Calculated properties

According to r²SCAN molecular dynamics, the recoil ejection of O from the surface of Ru(0001), with a quarter layer of O in hcp hollows (2×2) (50° off-normal (outward) kick at a random open azimuth to the topmost O with 3 O-Ru bonds to the surface, 13.49 eV, one trajectory, 1.01 nm² cell, 0 K) has a F_restoring on O at t = 6.48 fs of 3.59 eV/Å, a F_restoring on O at t = 14.29 fs of 3.72 eV/Å, a F_restoring on O at t = 25.42 fs of 1.79 eV/Å, a F_restoring on O at t = 41.81 fs of 0.42 eV/Å and a F_restoring on O at t = 60.58 fs of 0.09 eV/Å.
At the r²SCAN molecular dynamics level, the recoil ejection of O from the surface of initially clean Al(111) surface with O at a coverage of 3.6 × 10¹⁴ cm⁻² (PKA: outermost O with 3 O–Al bonds to the surface, E_PKA = 9.299 eV, direction: outward normal, cell: 0.83 nm², temperature: 0 K, one trajectory) shows a F_restoring on O at t = 68.94 fs of 0.44 eV/Å.